Crystal & Case & Method & Remark & in-plane lattice parameter a [Å] & Change in the electrostatic potential discontinuity, top-side minus bottom-side vacuum [mV] & Switchable vertical polarization in 2D (half the absolute difference in areal dipole density between the two states) [pC/m] & Sliding barrier out of AbC AcB stacking [meV per unit cell] & Areal sliding energy barrier out of AbC AcB stacking [meV Å⁻²] & Sliding barrier out of AbC BaC stacking [meV per unit cell] \\
\hline
SnSSe/HfSe$_{2}$ van der Waals bilayer sliding from AbC AcB to AbC BaC stacking, upper SnSSe layer with Se facing HfSe$_{2}$, S facing vacuum and Sn in between & stacking written from the bottom layer up, anion sites capitalized, lattice mismatch fully accommodated by strain & LDA & not checked against measurements & 3.685 & -148.8 & 0.659 & 27.95 & 2.377 & 5.24 \\